{"compound": "Fe_ad on free-standing ML 2H-WSe2", "method": "r²SCAN+rVV10", "remark": "not checked against measurements", "formation energy for charge state q = 0, with μ_Fe from body-centered cubic Fe [eV]": 3.59}
{"compound": "C_Se in free-standing monolayer 1T-PtSe2", "method": "r²SCAN+rVV10", "remark": "depends on the cell's size; not checked against measurements", "formation energy when neutral (from graphite and solid Se) [eV]": 3.85}
{"compound": "Ti_ad on free-standing puckered single-layer GeS", "method": "rev-vdW-DF2", "remark": "the same atoms are lower as another defect; not checked against measurements", "formation energy of the neutral defect relative to hcp Ti [eV]": 2.04}
{"compound": "P on Mo's site in free-standing monolayer 2H-MoTe2", "method": "r²SCAN+rVV10", "remark": "not checked against measurements", "formation energy when neutral (from black P and bcc Mo) [eV]": 3.15}
{"compound": "O adatom on free-standing monolayer TiS3", "method": "HSE06", "remark": "the same atoms are lower as another defect; not checked against measurements", "E_f(q = 0), O2 gas reference [eV]": -0.17}
{"compound": "Pt_Mo in free-standing monolayer 2H-MoSe2", "method": "rev-vdW-DF2", "remark": "not checked against measurements", "energy to form the neutral defect, taking Pt(fcc) and Mo(bcc) as reference states [eV]": 3.87}
{"compound": "O_B next to an adsorbed H atom in freestanding single-layer h-BN", "method": "HSE06", "remark": "the same atoms are lower as another defect; depends on the cell's size; a lower bound, as the guest's own compounds aren't counted; not checked against measurements", "formation energy for q = 0, B-rich, with μ_O set by O2 gas and μ_H by H2 gas [eV]": 5.46, "formation energy for q = 0, N-rich, with μ_O set by O2 gas and μ_H by H2 gas [eV]": 2.79}
{"compound": "substitutional Te on the Se site in a freestanding pentagonal PdSe2 monolayer", "method": "HSE06", "remark": "a hybrid suits the metal reservoir poorly; not checked against measurements", "E_f (q = 0) vs. solid Te and solid Se [eV]": 0.09}
{"compound": "adatom of H on the Se face on free-standing monolayer MoSSe (Janus 2H)", "method": "rev-vdW-DF2", "remark": "the same atoms are lower as another defect; not checked against measurements", "E_f(q = 0), H2 gas reference [eV]": 1.80}
{"compound": "Mn on Hf's site in free-standing monolayer 1T-HfSe2", "method": "r²SCAN+rVV10", "remark": "a lower bound, as the guest's own compounds aren't counted; not checked against measurements", "E^f[D^0] at the Hf-rich limit, with α-Mn as the Mn reservoir [eV]": 2.92, "E^f[D^0] at the Se-rich limit, with α-Mn as the Mn reservoir [eV]": -1.49}
{"compound": "Mg_Sn in free-standing monolayer 1T-SnS2", "method": "HSE06", "remark": "a lower bound, as the guest's own compounds aren't counted; not checked against measurements", "neutral defect formation energy under Sn-rich conditions, with μ_Mg referenced to hcp Mg [eV]": -0.18, "neutral defect formation energy under S-rich conditions, with μ_Mg referenced to hcp Mg [eV]": -1.54}
{"compound": "Se on S's site in free-standing monolayer 1T-ZrS2", "method": "r²SCAN+rVV10", "remark": "a lower bound, as the guest's own compounds aren't counted; not checked against measurements", "neutral defect formation energy under Zr-rich conditions, with μ_Se referenced to solid Se [eV]": -2.24, "neutral defect formation energy under S-rich conditions, with μ_Se referenced to solid Se [eV]": 0.36}
{"compound": "Pt on Pd's site in free-standing monolayer PdS2 (pentagonal)", "method": "rev-vdW-DF2", "remark": "a lower bound, as the guest's own compounds aren't counted; not checked against measurements", "formation energy of the neutral defect under S-rich conditions, with μ_Pt referenced to fcc Pt [eV]": -0.67, "formation energy of the neutral defect under Pd-rich conditions, with μ_Pt referenced to fcc Pt [eV]": -0.09}
{"compound": "substitutional vanadium at the Hf site in free-standing monolayer 1T-HfS2", "method": "r²SCAN+rVV10", "remark": "not checked against measurements", "formation energy when neutral (from bcc V and hcp Hf) [eV]": 2.95}
{"compound": "N on S's site in free-standing monolayer MoS2 (2H) under 2% biaxial tension", "method": "HSE06", "remark": "a lower bound, as the guest's own compounds aren't counted; not checked against measurements", "neutral-state formation energy, Mo-rich, relative to N2 gas for N [eV]": 0.97, "neutral-state formation energy, S-rich, relative to N2 gas for N [eV]": 2.41}
{"compound": "O2_Se in free-standing monolayer 1T-ZrSe2", "method": "rev-vdW-DF2", "remark": "depends on the cell's size; the same atoms are lower as another defect; not checked against measurements", "neutral-state formation energy with gaseous O2 and solid selenium as the reference phases [eV]": -4.82}
{"compound": "vacancy of Te beside a vacancy of Te across the layer in free-standing monolayer 2H-WTe2", "method": "rev-vdW-DF2", "remark": "not checked against measurements", "E_f(q = 0), referenced to bulk Te [eV]": 3.60}
{"compound": "Sn on P's site in free-standing monolayer phosphorene", "method": "rev-vdW-DF2", "remark": "depends on the cell's size; not checked against measurements", "formation energy when neutral (from α-Sn and black P) [eV]": 0.82, "formation energy when neutral (with P from the monolayer itself and the rest from the elements) [eV]": 0.92}
{"compound": "O adatom on free-standing monolayer WSi2N4", "method": "HSE06", "remark": "not checked against measurements", "E_f(q = 0), O2 gas reference [eV]": 1.10}
{"compound": "C_S in free-standing monolayer 1T-PtS2", "method": "HSE06", "remark": "a hybrid suits the metal reservoir poorly; a lower bound, as the guest's own compounds aren't counted; not checked against measurements", "E_f (q = 0), Pt-rich, μ_C from graphite [eV]": 3.23, "E_f (q = 0), S-rich, μ_C from graphite [eV]": 3.95}
{"compound": "H-adatom-decorated Hf_W in isolated 1L 2H-WS2", "method": "HSE06", "remark": "the same atoms are lower as another defect; not checked against measurements", "formation energy when neutral (from hcp Hf, H2 gas and bcc W) [eV]": -0.03}
{"compound": "a vacancy of N in free-standing monolayer ZrNCl (β)", "method": "r²SCAN+rVV10", "remark": "depends on the cell's size; not checked against measurements", "E_f(q = 0), N2 gas reference [eV]": 3.48}
{"compound": "Al adatom on free-standing monolayer InSe", "method": "r²SCAN+rVV10", "remark": "depends on the cell's size; the same atoms are lower as another defect; not checked against measurements", "E^f[D^0] with fcc Al as the Al reservoir [eV]": 2.46}
{"compound": "Se_S point defect in 1L Janus WSSe (2H), free-standing", "method": "HSE06", "remark": "not checked against measurements", "neutral-defect formation energy with μ_Se from solid Se and μ_S from α-S [eV]": 0.34}
{"compound": "single O2-for-S substitution in freestanding 1L GaS", "method": "r²SCAN+rVV10", "remark": "not checked against measurements", "ΔH_f of the neutral defect from O2 gas and α-S [eV]": -4.05}